| Formula | Space group | Theory | Colour CIELAB (L*) | Colour CIELAB (a*) | Colour CIELAB (b*) | Colour CIELAB (C*) |
|---|---|---|---|---|---|---|
| Pt5P2 | C2/c | DFT (r2SCAN) | 78 | 1 | 2 | 2 |
| YRuAl | Pbcm | DFT (r2SCAN) | 78 | 0.00 | -1 | 1 |
| Zr₃GeC₂ | P6₃/mmc | DFT (r2SCAN) | 77 | 0.00 | 8 | 8 |
| Sc₄Ni₂RuGa | R3̄m | DFT (r2SCAN) | 70 | -3 | -2 | 4 |
| YbNi2H6 | P6/mmm | DFT (r2SCAN) | 52 | 4 | -11 | 12 |
| V₂Ru₃Ir₃ | P6̄m2 | DFT (r2SCAN) | 85 | 0.00 | -4 | 4 |
| InSnSb | P3m1 | r2SCAN+rVV10 | 91 | 0.00 | -2 | 2 |
| SrLaAgZn | F4̄3m | DFT (r2SCAN) | 82 | -15 | 20 | 25 |
| Ba2Pd6InBi | C2/m | DFT (r2SCAN) | 78 | -1 | 0.00 | 1 |
| Mo2Pt | I41/amd | DFT (r2SCAN) | 84 | 2 | 2 | 2 |
| HfMoZn₄ | F4̄3m | DFT (r2SCAN) | 75 | 2 | -1 | 2 |
| Sc3Cu2Ag3 | P-62m | DFT (r2SCAN) | 80 | -2 | 8 | 8 |
| Ta₂NiP | Amm2 | DFT (r2SCAN) | 78 | -1 | 5 | 5 |
| Mg₄PdAg₂Au | R3̄m | DFT (r2SCAN) | 88 | -1 | -3 | 3 |
| Ni₂₀Zn₃P₆ | Fm3̄m | DFT (r2SCAN) | 77 | 1 | 5 | 5 |
| NpRh₂Ge₂ | I4/mmm | DFT (r2SCAN) | 73 | 4 | 0.00 | 4 |